Compound	System	Functional	Remark	Mean energy of the Se p level in the conduction band relative to the VBM [eV]	Bottom of the Se p level in the conduction band (above the valence band edge) [eV]	Selenium p band top in the conduction band above the valence band edge [eV]	Occupation of the Se p level in the conduction band [%]	Share on Se of the Se p level in the conduction band [%]
4H-SiC:Se (P63mc, [Se] = 1.3×10²¹ cm⁻³, 2.78% of Si sites)	periodic array of neutral dopants, site beside 4 C (quasi-cubic), at the undoped r2SCAN lattice, site symmetry 3m, no spin-orbit coupling	HSE06 on r²SCAN geometries	not checked against measurements; another form is close in energy, and other methods may prefer it	4.02	3.74	4.17	0.0	27